According to r2SCAN meta-GGA, CaPt$_2$Zn$_4$ (210) (space group P4$_2$/mnm, No. 136) has a surface energy of 1.16 J/m².
At the r2SCAN meta-GGA level, the (310) surface of Ti3AlC (space group Pm-3m) shows a surface energy of 2.51 J/m².
At the r2SCAN meta-GGA level, ScRh$_4$Si$_2$ (110) (space group Pnma, No. 62) shows a surface energy of 2.09 J/m².
According to r2SCAN+rVV10, Nowotny–Juza LiZnP (211) has a surface energy of 1.04 J/m².
At the r2SCAN meta-GGA level, the (211) surface of Ga3AlSb4 (space group I-42m) shows a surface energy of 0.64 J/m².
At the r2SCAN meta-GGA level, the (11-22) surface of Ta6CN2 (space group P-31m) shows a surface energy of 3.22 J/m².
At the r2SCAN meta-GGA level, Ba$_2$FeNbO$_6$ (100) (space group Fm$\bar{3}$m, No. 225) shows a surface energy of 1.13 J/m².
At the r2SCAN meta-GGA level, TiNb$_7$ (001) (space group I4/mmm, No. 139) shows a surface energy of 2.23 J/m².
At the r2SCAN+rVV10 level, BeIn$_2$Se$_4$ (110) (space group I$\bar{4}$, No. 82) (remark: may be polar) shows a surface energy of 0.70 J/m².
According to DFT (PBEsol), HfZn$_2$Al (100) (space group P4/mmm, No. 123) has a surface energy of 2.00 J/m².
According to r2SCAN meta-GGA, the (010) surface of Mg7Ta16VO48 (space group Fmmm) (remark: may be polar) has a surface energy of 1.24 J/m².
According to r2SCAN+rVV10, Sc$_4$TaN$_5$ (10$\bar{1}$3) (space group P6$_3$/mmc, No. 194) has a surface energy of 3.02 J/m².
According to r2SCAN+rVV10, Sr$_3$La(CN$_2$)$_2$F$_5$ (22$\bar{1}$) (space group Cm, No. 8) has a surface energy of 0.88 J/m².
At the r2SCAN meta-GGA level, Li$_2$Ga$_2$GeS$_6$ (100) (space group Fdd2, No. 43) shows a surface energy of 0.45 J/m².
At the r2SCAN+rVV10 level, C$_6$O$_2$F$_4$ (111) (space group P2$_1$/c, No. 14) shows a surface energy of 0.17 J/m².
According to r2SCAN meta-GGA, CrSn$_7$O$_{16}$ (10$\bar{1}$) (space group Immm, No. 71) has a surface energy of 1.13 J/m².